compound; symmetry; system; functional; result
O3 W1; P4̄2₁m, No. 113; (001) face, outermost layer a half-occupied layer of O, subsurface W; r2SCAN; displacement of surface oxygen atoms away from the middle of the slab 0.13 Å
Eu2Os3B5; C2; (20-1) surface, ending in half a plane of B over Eu; r2SCAN; displacement of surface boron atoms away from the middle of the slab -0.10 Å
Sc4Se3S2; C2/m; (101) surface, ending in Sc4Se3S2 over Sc4Se3S2; r2SCAN; displacement of surface sulfur atoms away from the middle of the slab 0.05 Å
K2H7P3O9; P-1; (010) surface, ending in H over KH; r2SCAN; displacement of surface hydrogen atoms away from the middle of the slab 0.03 Å
Hf1 Mo2 O8; P3̄m1, No. 164; (0001) face, outermost layer O, subsurface Mo; r2SCAN+rVV10; displacement of surface oxygen atoms away from the middle of the slab 0.02 Å
La2 O5 Sc2; Imma, No. 74; (011) face, outermost layer a half-occupied layer of ScO₂, subsurface La; r2SCAN; displacement of surface scandium atoms away from the middle of the slab -0.13 Å
In2 O5 P1; P1̄, No. 2; (102̄) face, outermost layer O, subsurface O and O; r2SCAN; displacement of surface oxygen atoms away from the middle of the slab -0.32 Å
Al2 F2 O4 Si1; Pnma, No. 62; (010) face, outermost layer F, subsurface AlO; r2SCAN; displacement of surface fluorine atoms away from the middle of the slab 0.95 Å
S1 Sn3 Te2; Immm, No. 71; (011) face, outermost layer a half-occupied layer of Sn, subsurface Te, Sn and S; r2SCAN+rVV10; displacement of surface tin atoms away from the middle of the slab -0.58 Å
Bi1 In2 La1 Se4; P2/m, No. 10; (101̄) face, outermost layer a half-occupied layer of BiIn, subsurface Se; r2SCAN+rVV10; "displacement of surface bismuth atoms away from the middle of the slab -0.13 Å; displacement of surface indium atoms away from the middle of the slab -0.43 Å"
TiNiSi-type YPdAl; -; (101) face, outermost layer YPd, subsurface Y; r2SCAN; "displacement of surface palladium atoms away from the middle of the slab -0.24 Å; displacement of surface yttrium atoms away from the middle of the slab -0.10 Å"
Sm3 Tl5; Cmcm, No. 63; (111) face, outermost layer Tl, subsurface Tl and Sm; r2SCAN; displacement of surface thallium atoms away from the middle of the slab -0.14 Å
Cs1 N2 Nb1; Fd3̄m, No. 227; (110) face, outermost layer a half-occupied layer of N, subsurface CsNbN; r2SCAN; displacement of surface nitrogen atoms away from the middle of the slab -0.32 Å
As1 O6 Pt1 Zn1; P3̄1c, No. 163; (101̄0) face, outermost layer AsO₂ (out of PtAsO₂), subsurface 2 O, Pt (out of PtAsO₂) and 2 O; r2SCAN; "displacement of surface oxygen atoms away from the middle of the slab 0.20 Å; displacement of surface arsenic atoms away from the middle of the slab -0.41 Å"
Mg2 N3 Ta1; C2/c, No. 15; (110) face, outermost layer MgN, subsurface Mg; r2SCAN; "displacement of surface nitrogen atoms away from the middle of the slab -0.04 Å; displacement of surface magnesium atoms away from the middle of the slab -0.19 Å"
B2 Pd13; P1̄, No. 2; (131) face, outermost layer B2 Pd13, subsurface B2 Pd13; r2SCAN; displacement of surface boron atoms away from the middle of the slab 0.00 Å